Calculated properties

clean C54-type TiSi2(001) in comparison with amorphous SiO2 at a surface OH concentration of 4.1 per nm², initial uptake of tricarbonyl(trimethylenemethane)ruthenium after the inhibitor butylphosphonic acid (100 Pa; a full layer wherever it stays), p_precursor = 10 Pa by transition-state theory on rev-vdW-DF2//r2SCAN+rVV10 (no better than guessing on published processes) (remark: this method missed its lab check on sticking probabilities; first steps on ideal surfaces, not a film's selectivity; one patch of a glass that a learned potential made; the reference surface relaxed to a lower form; the slab has a lower form; this approach missed its lab check on selectivity; uptake on SiO2 may be too high; uptake on TiSi2(001) may be too low) => log₁₀ of the uptake-rate ratio of TiSi2(001) to SiO2 at 150 °C -3.7, log₁₀ of the uptake-rate ratio of TiSi2(001) to SiO2 at 250 °C -3.1